{"formula": "Ge2TeSe4S2", "sg": "C2", "case": "uniaxial strain ∥ [010]: -3%", "xc": "DFT (LDA)", "density of states within about 0.2 eV of the Fermi level [states/eV per atom]": 0.199, "energy relative to the unstrained cell [meV/atom]": 4.974, "uniaxial stress, positive in tension [GPa]": -2.486}
{"formula": "ZnPdP", "sg": "F-43m", "xc": "SCAN", "density of states within about 0.2 eV of the Fermi level [states/eV per atom]": 0.419, "mean Fermi velocity [10⁵ m/s]": 7.450}
{"formula": "AgRhPdZn", "sg": "F-43m", "xc": "DFT-PBEsol", "density of states within about 0.2 eV of the Fermi level [states/eV per atom]": 0.954, "mean Fermi velocity [10⁵ m/s]": 2.480, "shear modulus (Hill average) [GPa]": 32.81, "Young's modulus (Hill average) [GPa]": 92.60, "elastic constant C11 [GPa]": 179.7, "elastic constant C12 [GPa]": 170.4}
{"formula": "Ti4C3", "sg": "R3m", "case": "lattice fixed to that of Mo4C3", "xc": "DFT-HSE06", "density of states within about 0.2 eV of the Fermi level [states/eV per atom]": 0.432}
{"formula": "FeCo4Pd", "sg": "P3m1", "xc": "LAK", "density of states within about 0.2 eV of the Fermi level [states/eV per atom]": 0.481, "spin polarisation near the Fermi level [%]": -53.21, "largest spin moment on one atom [μB]": 2.971}
{"formula": "LaOsSi3", "sg": "I4mm", "case": "biaxially strained by -1% in the (001) plane", "xc": "rev-vdW-DF2", "density of states within about 0.2 eV of the Fermi level [states/eV per atom]": 0.378, "energy relative to the unstrained cell [meV/atom]": 2.356, "mean in-plane stress, positive in tension [GPa]": -2.115}
{"formula": "HfNbSe4", "sg": "P2/m", "xc": "r2SCAN+D3(BJ)", "density of states within about 0.2 eV of the Fermi level [states/eV per atom]": 0.421}
{"formula": "MgY2Rh2", "sg": "Immm", "xc": "optPBE-vdW", "density of states within about 0.2 eV of the Fermi level [states/eV per atom]": 0.540}